DFT results

Q: What does HSE06 hybrid DFT give for a (1 0 0) slab of Hf2Cu2Ga (space group P4/mbm) (13.0-Å-thick slab)?
A: The calculated energy band gap is 0.00 eV.

Q: What does HSEsol give for a (10-10) slab of Y3NiCu2Al3 (space group P-62m) (18.0-Å-thick slab)?
A: The calculated energy band gap is 0.00 eV.

Q: What does HSE06 hybrid DFT give for a (11-20)-cut slab of YAu2In (roughly 9 angstroms thick, using the ordered phase's crystallographic axes, outermost gold atoms replaced by platinum)?
A: The calculated energy band gap is 0.00 eV.

Task: estimate the DFT (PBEsol) result for a (1 0 0) slab of Sr2CuO2ClBr (space group I4mm) (3.9-Å-thick slab).
Answer: calculated energy band gap 0.00 eV